Relaxed structures from a DFT study of Cu on Zn's site in ZnS (F-43m)

They can include metastable forms and reference structures, such as a clean host or a free molecule. Learned potentials proposed many of the starting structures, and made any amorphous part.

A periodic cell (CuS108Zn107, charge -1), relaxed in HSE06:
216
Lattice="0 16.1704 0 -16.1704 0 0 0 0 16.1704" pbc="T T T"
Zn -5.392 5.388 -0.001
Zn -2.695 8.085 -0.001
Zn 0.001 10.782 -0.002
S -14.823 1.349 1.348
S -9.433 1.347 1.346
S -4.042 1.348 1.348
S -12.129 4.042 1.348
S -6.738 4.043 1.347
S -1.348 4.043 1.348
S -14.823 6.738 1.348
S -9.433 6.738 1.348
S -4.043 6.738 1.348
S -12.128 9.432 1.348
S -6.738 9.433 1.348
S -1.348 9.433 1.348
S -14.823 12.128 1.347
S -9.432 12.128 1.348
S -4.043 12.128 1.348
S -12.127 14.824 1.345
S -6.738 14.822 1.348
S -1.348 14.823 1.348
Zn -13.472 0 2.695
Zn -8.089 0 2.695
Zn -2.695 0 2.695
Zn -16.168 2.694 2.695
Zn -10.78 2.692 2.695
Zn -5.393 2.694 2.695
Zn -13.474 5.388 2.695
Zn -8.087 5.388 2.695
Zn -2.695 5.389 2.695
Zn -10.781 8.085 2.695
Zn -5.391 8.085 2.695
Zn 0.001 8.085 2.695
Zn -13.474 10.782 2.695
Zn -8.087 10.782 2.695
Zn -2.695 10.781 2.695
Zn -16.168 13.476 2.695
Zn -10.78 13.479 2.695
Zn -5.393 13.476 2.695
S -12.127 1.347 4.045
S -6.738 1.348 4.042
S -1.348 1.348 4.042
S -14.823 4.043 4.043
S -9.432 4.042 4.042
S -4.043 4.043 4.043
S -12.128 6.738 4.042
S -6.738 6.738 4.043
S -1.348 6.738 4.043
S -14.823 9.433 4.042
S -9.433 9.432 4.042
S -4.043 9.433 4.043
S -12.129 12.128 4.042
S -6.738 12.128 4.043
S -1.348 12.128 4.042
S -14.823 14.822 4.042
S -9.433 14.823 4.045
S -4.042 14.823 4.042
Zn -16.168 0.001 5.393
Zn -10.78 0 5.407
Zn -5.393 -0.001 5.393
Zn -13.474 2.693 5.399
Zn -8.093 2.687 5.4
Zn -2.695 2.694 5.392
Zn -10.782 5.387 5.393
Zn -5.393 5.388 5.393
Zn 0.001 5.388 5.392
Zn -13.474 8.085 5.392
Zn -8.087 8.085 5.393
Zn -2.695 8.085 5.391
Zn -16.168 10.782 5.393
Zn -10.779 10.783 5.393
Zn -5.392 10.782 5.392
Zn -13.468 13.483 5.4
Zn -8.087 13.477 5.399
Zn -2.695 13.476 5.392
S -14.826 1.345 6.735
S -9.432 1.348 6.743
S -4.043 1.348 6.738
S -12.125 4.045 6.735
S -6.737 4.043 6.737
S -1.348 4.043 6.738
S -14.823 6.738 6.738
S -9.432 6.738 6.738
S -4.043 6.738 6.737
S -12.129 9.432 6.738
S -6.738 9.433 6.738
S -1.348 9.433 6.737
S -14.823 12.127 6.737
S -9.436 12.125 6.735
S -4.043 12.128 6.738
S -12.129 14.822 6.743
S -6.735 14.825 6.735
S -1.348 14.822 6.738
Zn -13.447 0.027 8.114
Zn -2.695 0 8.089
Zn -16.162 2.693 8.087
Zn -10.807 2.666 8.114
Zn -5.4 2.687 8.093
Zn -13.474 5.382 8.087
Zn -8.093 5.38 8.093
Zn -2.695 5.388 8.087
Zn -16.168 8.085 8.087
Zn -10.78 8.085 8.089
Zn -5.393 8.085 8.087
Zn -13.468 10.79 8.093
Zn -8.087 10.789 8.087
Zn -2.695 10.782 8.087
Zn -16.161 13.483 8.093
Zn -10.753 13.504 8.114
Zn -5.399 13.477 8.087
Zn -8.114 16.143 8.114
S -12.116 1.335 9.445
S -6.743 1.348 9.432
S -1.346 1.347 9.433
S -14.826 4.045 9.435
S -9.432 4.037 9.432
S -4.042 4.042 9.432
S -12.127 6.736 9.433
S -6.738 6.738 9.432
S -1.348 6.738 9.433
S -14.823 9.433 9.432
S -9.433 9.435 9.433
S -4.042 9.432 9.433
S -12.129 12.133 9.432
S -6.735 12.125 9.435
S -1.348 12.128 9.432
S -14.817 14.822 9.432
S -9.445 14.835 9.445
S -4.045 14.823 9.433
Zn -16.154 0 10.78
Cu -10.782 -0.001 10.781
Zn -5.407 0 10.78
Zn -13.447 2.666 10.753
Zn -8.114 2.666 10.807
Zn -2.695 2.692 10.78
Zn -16.168 5.387 10.779
Zn -10.78 5.373 10.78
Zn -5.393 5.387 10.782
Zn -13.472 8.085 10.78
Zn -8.089 8.085 10.78
Zn -2.695 8.085 10.78
Zn -16.168 10.783 10.782
Zn -10.78 10.797 10.78
Zn -5.393 10.783 10.779
Zn -13.447 13.504 10.807
Zn -8.114 13.504 10.753
Zn -2.695 13.479 10.78
S -14.817 1.349 12.129
S -9.445 1.335 12.115
S -4.045 1.347 12.127
S -12.129 4.037 12.129
S -6.735 4.045 12.125
S -1.348 4.042 12.129
S -14.823 6.738 12.129
S -9.433 6.736 12.127
S -4.042 6.738 12.128
S -12.127 9.435 12.127
S -6.738 9.433 12.129
S -1.348 9.432 12.128
S -14.825 12.125 12.125
S -9.432 12.133 12.129
S -4.042 12.128 12.129
S -12.116 14.835 12.116
S -6.743 14.822 12.129
S -1.345 14.824 12.127
Zn -8.114 0.027 13.447
Zn -10.753 2.666 13.447
Zn -10.807 13.504 13.447
Zn -13.447 16.144 13.447
Zn -2.695 0 13.472
Zn -16.161 2.688 13.468
Zn -5.399 2.693 13.474
Zn -13.468 5.381 13.468
Zn -8.087 5.382 13.474
Zn -2.695 5.388 13.474
Zn -16.168 8.085 13.474
Zn -10.78 8.085 13.472
Zn -5.393 8.085 13.474
Zn -13.474 10.789 13.474
Zn -8.093 10.79 13.468
Zn -2.695 10.782 13.474
Zn -16.162 13.477 13.474
Zn -5.4 13.483 13.468
S -12.129 1.349 14.817
S -6.735 1.345 14.826
S -1.348 1.349 14.823
S -14.823 4.043 14.823
S -9.435 4.045 14.826
S -4.043 4.043 14.823
S -12.129 6.738 14.823
S -6.738 6.738 14.823
S -1.348 6.738 14.823
S -14.823 9.433 14.823
S -9.432 9.433 14.823
S -4.043 9.433 14.823
S -12.125 12.125 14.825
S -6.737 12.127 14.823
S -1.347 12.128 14.823
S -14.825 14.826 14.825
S -9.432 14.822 14.817
S -4.042 14.822 14.823
Zn -16.168 -0.001 16.168
Zn -10.78 0 16.154
Zn -5.393 0.001 16.168
Zn -13.468 2.688 16.161
Zn -8.087 2.693 16.162
Zn -2.695 2.694 16.168
Zn -16.168 5.388 16.168
Zn -10.779 5.387 16.168
Zn -13.474 8.085 16.168
Zn -8.087 8.085 16.168
Zn -10.782 10.783 16.168
Zn -5.393 10.782 16.168
Zn -13.474 13.477 16.162
Zn -8.093 13.483 16.161
Zn -2.695 13.476 16.168

A periodic cell (CuS108Zn107, net moment 1 μB), relaxed in HSE06:
216
Lattice="0 16.1704 0 -16.1704 0 0 0 0 16.1704" pbc="T T T"
Zn -10.771 0 -0.001
Zn -5.398 0 0.001
Zn -8.085 2.698 0
Zn -2.725 2.724 0.016
Zn -5.399 5.399 0.004
Zn 0 5.399 -0.001
Zn -13.472 8.085 0
Zn -8.086 8.084 0
Zn -2.698 8.085 0
Zn -10.771 10.771 0.004
Zn 0 10.772 0.001
Zn -13.447 13.445 0.016
Zn -8.085 13.472 0
S -9.429 1.349 1.349
S -14.817 1.354 1.262
S -4.057 1.352 1.349
S -12.116 4.054 1.348
S -1.353 4.058 1.347
S -14.821 6.742 1.349
S -1.349 9.429 1.35
S -14.819 12.113 1.349
S -12.112 14.817 1.347
S -6.741 14.821 1.35
S -1.359 14.811 1.28
S -6.741 4.045 1.351
S -9.431 6.74 1.351
S -4.046 6.741 1.351
S -12.125 9.43 1.351
S -6.742 9.429 1.352
S -9.429 12.125 1.351
S -4.058 12.112 1.351
Zn -13.49 0.004 2.649
Zn -16.167 2.681 2.649
Zn -8.085 0 2.698
Zn -10.78 2.695 2.694
Zn -5.397 2.696 2.702
Zn -13.476 5.391 2.694
Zn -8.087 5.39 2.701
Zn -2.698 5.398 2.702
Zn -10.78 8.083 2.701
Zn -5.391 8.086 2.701
Zn 0 8.085 2.698
Zn -13.474 10.773 2.702
Zn -8.084 10.779 2.701
Zn -2.697 10.778 2.697
Zn -10.773 13.473 2.702
Zn -5.393 13.473 2.697
Zn -0.014 13.484 2.654
Zn -2.686 16.157 2.654
S -12.143 1.343 4.021
S -6.74 1.346 4.048
S -1.342 1.339 4.009
S -14.828 4.027 4.021
S -9.435 4.04 4.047
S -4.042 4.042 4.043
S -12.13 6.736 4.047
S -6.738 6.736 4.048
S -1.346 6.739 4.048
S -14.824 9.431 4.048
S -9.434 9.433 4.048
S -4.042 9.432 4.049
S -12.129 12.128 4.043
S -6.738 12.128 4.049
S -1.345 12.136 4.028
S -14.831 14.828 4.009
S -9.431 14.824 4.048
S -4.034 14.825 4.028
Zn -10.793 0.002 5.381
Zn -0.001 -0.001 5.372
Zn -13.481 2.69 5.381
Zn -8.088 2.692 5.396
Zn -2.685 2.684 5.372
Zn -16.168 5.378 5.381
Zn -10.784 5.387 5.394
Zn -5.388 5.388 5.394
Zn -13.478 8.082 5.396
Zn -8.086 8.085 5.394
Zn -2.693 8.087 5.397
Zn -10.783 10.782 5.394
Zn -5.388 10.783 5.395
Zn -0.003 10.789 5.385
Zn -13.486 13.486 5.372
Zn -8.083 13.478 5.397
Zn -2.692 13.478 5.383
Zn -5.381 16.168 5.385
S -14.827 1.343 6.73
S -9.442 1.344 6.737
S -4.033 1.345 6.731
S -12.135 4.035 6.734
S -6.736 4.039 6.74
S -1.345 4.032 6.731
S -14.826 6.729 6.737
S -9.435 6.736 6.739
S -4.04 6.735 6.741
S -12.132 9.435 6.74
S -6.737 9.434 6.74
S -1.345 9.439 6.74
S -14.825 12.138 6.731
S -9.435 12.131 6.741
S -4.037 12.134 6.738
S -12.138 14.825 6.731
S -6.731 14.826 6.74
S -1.344 14.827 6.73
Zn -13.482 0 8.085
Zn -8.086 0 8.085
Zn -2.688 0 8.085
Zn -10.789 2.69 8.088
Zn -5.382 2.69 8.082
Zn 0 2.688 8.085
Zn -13.48 5.382 8.088
Zn -8.085 5.388 8.085
Zn -2.69 5.382 8.082
Zn -10.783 8.085 8.085
Zn -5.388 8.085 8.086
Zn 0 8.085 8.085
Zn -13.48 10.788 8.082
Zn -8.085 10.783 8.086
Zn -2.69 10.788 8.09
Zn -10.789 13.48 8.082
Zn -5.382 13.48 8.09
Zn 0 13.482 8.085
S -12.138 1.345 9.439
S -6.729 1.344 9.432
S -1.343 1.344 9.44
S -14.825 4.033 9.439
S -9.435 4.039 9.429
S -4.036 4.036 9.434
S -12.131 6.735 9.429
S -6.736 6.736 9.431
S -1.344 6.731 9.432
S -14.826 9.441 9.432
S -9.434 9.434 9.431
S -4.039 9.435 9.431
S -12.134 12.134 9.434
S -6.735 12.131 9.431
S -1.345 12.139 9.44
S -14.827 14.827 9.44
S -9.44 14.826 9.432
S -4.032 14.826 9.44
Zn -5.379 0.003 10.789
Zn 0.001 0.001 10.799
Zn -13.485 2.685 10.797
Zn -8.082 2.693 10.774
Zn -2.691 2.691 10.789
Zn -10.782 5.389 10.776
Zn -5.387 5.387 10.776
Zn -0.002 5.381 10.786
Zn -13.478 8.088 10.774
Zn -8.085 8.085 10.777
Zn -2.692 8.083 10.775
Zn -16.168 10.792 10.789
Zn -10.783 10.783 10.776
Zn -5.388 10.783 10.778
Zn -13.479 13.48 10.789
Zn -8.087 13.478 10.775
Zn -2.684 13.487 10.8
Zn -10.79 16.168 10.786
S -9.43 1.346 12.121
S -4.029 1.344 12.148
S -12.128 4.043 12.126
S -6.737 4.041 12.123
S -1.344 4.033 12.144
S -14.824 6.74 12.121
S -9.433 6.737 12.122
S -4.041 6.737 12.123
S -12.129 9.434 12.123
S -6.737 9.434 12.123
S -1.346 9.432 12.123
S -14.826 12.142 12.147
S -9.433 12.129 12.123
S -4.041 12.129 12.128
S -12.138 14.826 12.144
S -6.738 14.824 12.123
S -14.828 1.342 12.16
S -1.339 14.831 12.163
Zn -8.085 0 13.473
Zn -2.681 0.01 13.522
Zn -10.771 2.698 13.467
Zn -5.392 2.696 13.475
Zn -0.008 2.686 13.516
Zn -13.472 5.399 13.467
Zn -8.083 5.391 13.47
Zn -2.696 5.392 13.475
Zn -10.779 8.087 13.47
Zn -5.39 8.084 13.47
Zn 0 8.086 13.473
Zn -13.474 10.779 13.475
Zn -8.086 10.78 13.47
Zn -2.696 10.775 13.47
Zn -16.16 13.49 13.522
Zn -10.778 13.474 13.475
Zn -5.396 13.475 13.47
Zn -13.484 16.162 13.516
S -6.741 1.349 14.821
S -12.111 1.353 14.82
S -9.429 4.046 14.82
S -14.818 4.06 14.82
S -4.056 4.057 14.821
S -12.124 6.741 14.82
S -6.74 6.741 14.819
S -1.349 6.742 14.821
S -14.821 9.429 14.821
S -9.429 9.43 14.819
S -4.045 9.43 14.82
S -12.114 12.114 14.821
S -6.74 12.125 14.82
S -1.352 12.115 14.825
S -9.429 14.821 14.821
S -4.055 14.819 14.825
S -1.352 1.364 14.9
S -14.807 14.818 14.9
Zn -13.446 2.724 16.149
Cu 0.001 0.001 16.168
Zn -10.772 5.398 16.166
Zn -5.399 10.771 16.167
Zn -2.723 13.447 16.161

A periodic cell (CuS108Zn107, charge -1), relaxed in HSE06:
216
Lattice="0 16.1704 0 -16.1704 0 0 0 0 16.1704" pbc="T T T"
Zn -10.797 0 0
Zn -5.374 0 0
Cu -0.001 0 0
Zn -13.504 2.667 0.027
Zn -8.085 2.692 0
Zn -10.783 5.387 0.001
Zn -5.388 5.388 -0.001
Zn 0 5.374 0
Zn -13.479 8.085 0
Zn -8.085 8.085 0
Zn -2.692 8.085 0
Zn -10.783 10.783 -0.001
Zn -5.387 10.783 0.001
Zn 0 10.797 0
Zn -8.085 13.479 0
Zn -2.667 13.504 0.027
S -14.835 1.335 1.335
S -9.435 1.347 1.347
S -4.037 1.349 1.348
S -12.125 4.045 1.345
S -6.738 4.043 1.348
S -1.348 4.037 1.348
S -14.824 6.736 1.347
S -9.432 6.739 1.347
S -4.042 6.738 1.348
S -12.128 9.433 1.348
S -6.738 9.432 1.347
S -1.347 9.435 1.347
S -14.822 12.134 1.348
S -9.433 12.128 1.348
S -4.045 12.126 1.345
S -12.133 14.822 1.348
S -6.736 14.824 1.347
S -1.335 14.835 1.335
Zn -13.504 0.027 2.666
Zn -8.085 0 2.692
Zn -16.144 2.667 2.667
Zn -10.789 2.694 2.694
Zn -5.381 2.688 2.688
Zn -13.477 5.382 2.694
Zn -8.085 5.388 2.694
Zn -2.688 5.381 2.688
Zn -10.783 8.085 2.694
Zn -5.388 8.086 2.694
Zn 0 8.085 2.692
Zn -13.483 10.79 2.688
Zn -8.085 10.783 2.694
Zn -2.694 10.789 2.693
Zn -10.79 13.483 2.688
Zn -5.382 13.477 2.693
Zn -0.027 13.504 2.666
Zn -2.667 16.144 2.666
S -12.125 1.345 4.045
S -6.738 1.349 4.042
S -1.348 1.349 4.037
S -14.826 4.046 4.045
S -9.433 4.043 4.043
S -4.043 4.043 4.043
S -12.128 6.738 4.043
S -6.738 6.738 4.043
S -1.349 6.738 4.042
S -14.822 9.433 4.042
S -9.433 9.433 4.043
S -4.043 9.433 4.042
S -12.127 12.128 4.043
S -6.738 12.128 4.042
S -1.345 12.126 4.045
S -14.822 14.822 4.037
S -9.433 14.822 4.042
S -4.045 14.826 4.045
Zn -10.783 0.001 5.387
Zn -5.387 -0.001 5.387
Zn 0 0 5.374
Zn -13.477 2.694 5.382
Zn -8.085 2.694 5.388
Zn -2.688 2.688 5.38
Zn -10.782 5.389 5.389
Zn -5.388 5.388 5.388
Zn 0.001 5.387 5.387
Zn -13.477 8.085 5.388
Zn -8.085 8.085 5.389
Zn -2.694 8.085 5.388
Zn -10.783 10.783 5.388
Zn -5.389 10.782 5.388
Zn -0.001 10.783 5.387
Zn -13.483 13.483 5.381
Zn -8.085 13.477 5.388
Zn -2.694 13.477 5.382
S -14.824 1.347 6.736
S -9.432 1.348 6.738
S -4.042 1.349 6.738
S -12.128 4.043 6.738
S -6.738 4.043 6.738
S -1.349 4.043 6.738
S -14.823 6.739 6.738
S -9.433 6.738 6.738
S -4.043 6.738 6.738
S -12.128 9.433 6.738
S -6.738 9.433 6.738
S -1.348 9.432 6.738
S -14.822 12.128 6.738
S -9.433 12.128 6.738
S -4.043 12.128 6.737
S -12.128 14.822 6.738
S -6.738 14.823 6.738
S -1.347 14.824 6.735
Zn -13.479 0 8.085
Zn -8.085 0 8.085
Zn -2.692 0 8.085
Zn -10.783 2.694 8.085
Zn -5.388 2.694 8.085
Zn 0 2.692 8.085
Zn -13.477 5.388 8.085
Zn -8.085 5.389 8.085
Zn -2.694 5.388 8.085
Zn -10.782 8.085 8.085
Zn -5.389 8.085 8.085
Zn 0 8.085 8.085
Zn -13.477 10.783 8.085
Zn -8.085 10.782 8.085
Zn -2.694 10.783 8.085
Zn -10.783 13.477 8.085
Zn -5.388 13.477 8.085
Zn 0 13.479 8.085
S -12.128 1.349 9.432
S -6.739 1.348 9.432
S -1.347 1.347 9.435
S -14.822 4.043 9.432
S -9.433 4.043 9.433
S -4.043 4.043 9.433
S -12.128 6.738 9.433
S -6.738 6.738 9.433
S -1.348 6.739 9.432
S -14.823 9.432 9.432
S -9.433 9.433 9.433
S -4.043 9.433 9.432
S -12.128 12.128 9.433
S -6.738 12.128 9.432
S -1.349 12.128 9.432
S -14.824 14.824 9.435
S -9.432 14.823 9.432
S -4.042 14.822 9.432
Zn -10.783 -0.001 10.783
Zn -5.387 0.001 10.783
Zn 0 0 10.797
Zn -13.483 2.688 10.79
Zn -8.085 2.694 10.782
Zn -2.694 2.694 10.789
Zn -10.783 5.388 10.783
Zn -5.389 5.389 10.782
Zn -0.001 5.387 10.783
Zn -13.477 8.085 10.783
Zn -8.085 8.085 10.781
Zn -2.694 8.085 10.782
Zn -10.782 10.782 10.782
Zn -5.388 10.783 10.783
Zn 0.001 10.783 10.783
Zn -13.477 13.477 10.789
Zn -8.085 13.477 10.782
Zn -2.688 13.483 10.79
S -14.822 1.349 12.133
S -9.433 1.349 12.128
S -4.045 1.345 12.125
S -12.128 4.043 12.127
S -6.738 4.043 12.128
S -1.345 4.045 12.125
S -14.822 6.738 12.128
S -9.433 6.738 12.127
S -4.043 6.738 12.128
S -12.128 9.433 12.128
S -6.738 9.433 12.127
S -1.349 9.433 12.128
S -14.826 12.125 12.125
S -9.433 12.128 12.128
S -4.043 12.128 12.127
S -12.125 14.826 12.125
S -6.738 14.822 12.128
S -1.348 14.822 12.133
Zn -8.085 0 13.479
Zn -2.667 0.027 13.504
Zn -10.79 2.688 13.483
Zn -5.382 2.694 13.477
Zn -0.027 2.667 13.504
Zn -13.483 5.381 13.483
Zn -8.085 5.388 13.477
Zn -2.694 5.382 13.477
Zn -10.783 8.085 13.477
Zn -5.388 8.085 13.477
Zn 0 8.085 13.479
Zn -13.477 10.789 13.477
Zn -8.085 10.783 13.477
Zn -2.688 10.79 13.483
Zn -16.144 13.504 13.504
Zn -10.789 13.477 13.477
Zn -5.381 13.483 13.483
Zn -13.504 16.144 13.504
S -12.133 1.349 14.822
S -6.736 1.347 14.823
S -1.335 1.335 14.835
S -14.822 4.037 14.822
S -9.433 4.043 14.822
S -4.045 4.046 14.825
S -12.128 6.738 14.822
S -6.739 6.739 14.823
S -1.347 6.736 14.823
S -14.824 9.435 14.823
S -9.432 9.432 14.823
S -4.042 9.433 14.822
S -12.125 12.125 14.825
S -6.738 12.128 14.822
S -1.348 12.134 14.822
S -14.835 14.835 14.835
S -9.435 14.824 14.823
S -4.037 14.822 14.822
Zn -2.667 2.667 16.143
Zn -13.504 13.504 16.143
